DFT results

| crystal | symmetry | case | theory | remark | result |
|---|---|---|---|---|---|
| Zr2TiPtSi4 | No. 6 | Zr_Ti^0 center, calculated in a cell of 32 atoms | r²SCAN | - | D(E) averaged from about 0.4 eV below to about 0.4 eV above E_F 0.464 states/eV per atom |
| Nb2WRuO8 | No. 65 | - | r²SCAN | - | D(E) averaged from about 0.4 eV below to about 0.4 eV above E_F 0.292 states/eV per atom |
| ZrNi2Ge3 | I4/mmm | - | vdW-DF3-opt2 | - | D(E) averaged from about 0.4 eV below to about 0.4 eV above E_F 0.415 states/eV per atom |
| Am4As3P | Pm-3m | - | HSE | - | D(E) averaged from about 0.4 eV below to about 0.4 eV above E_F 0.346 states/eV per atom; spin polarization P close to the Fermi level 87.42 %; max. atomic spin moment m_s 6.112 μ_B |
| Ca2PdZn4Si3 | No. 115 | Au_Zn center (site 3 of 3), sublattice concentration 1/12 | GGA-PBEsol | doubtful: it relaxed to a cell whose proportions differ from the given one's by over 8% | D(E) averaged from about 0.4 eV below to about 0.4 eV above E_F 0.324 states/eV per atom |
| Ni6In2C | No. 123 | - | vdW-DF-cx | - | D(E) averaged from about 0.4 eV below to about 0.4 eV above E_F 0.645 states/eV per atom |
| SrCaPt8B2 | P-31m | neutral Pt vacancy (6-fold site), 36-atom cell | r²SCAN | - | D(E) averaged from about 0.4 eV below to about 0.4 eV above E_F 0.455 states/eV per atom |
| Ga8N3P3Sb2 | No. 1 | - | HSE03 | - | D(E) averaged from about 0.4 eV below to about 0.4 eV above E_F 0.075 states/eV per atom |
| PtAlO4 | No. 109 | N_O center (next to 2 Al and 1 Pt), sublattice concentration 1/16 | GGA-PBEsol | - | D(E) averaged from about 0.4 eV below to about 0.4 eV above E_F 0.430 states/eV per atom |
| Ti3Al2 | No. 166 | Ta_Ti center (next to 6 Al and 8 Ti), sublattice concentration 1/21 | r²SCAN+rVV10 | - | D(E) averaged from about 0.4 eV below to about 0.4 eV above E_F 0.632 states/eV per atom; spin polarization P close to the Fermi level -10.36 %; total spin moment m_s of the cell 9.753 μ_B; max. atomic spin moment m_s 0.808 μ_B |
| RuRhCoAl3 | No. 156 | - | GGA-PBEsol | - | D(E) averaged from about 0.4 eV below to about 0.4 eV above E_F 0.315 states/eV per atom |
| AgCu | No. 166 | Ni_Cu center (site 2 of 3), dopant: Ni, 6.67% | r²SCAN+rVV10 | - | D(E) averaged from about 0.4 eV below to about 0.4 eV above E_F 0.304 states/eV per atom |
| TiCuAl | No. 107 | V_Cu^0 center, calculated in a cell of 27 atoms | GGA-PBEsol | - | D(E) averaged from about 0.4 eV below to about 0.4 eV above E_F 0.762 states/eV per atom |
| Co3NiSi8 | No. 123 | Bi_Si center (next to 2 Co and 2 Ni), sublattice concentration 1/32 | LDA | - | D(E) averaged from about 0.4 eV below to about 0.4 eV above E_F 0.282 states/eV per atom |
| Sc2AuAl3 | No. 166 | Au_Sc^0 center, calculated in a cell of 24 atoms | BEEF-vdW | - | D(E) averaged from about 0.4 eV below to about 0.4 eV above E_F 0.654 states/eV per atom |
| WMo2VSe8 | Pmm2 | neutral H interstitial, 24-atom cell | rVV10 | - | D(E) averaged from about 0.4 eV below to about 0.4 eV above E_F 0.279 states/eV per atom |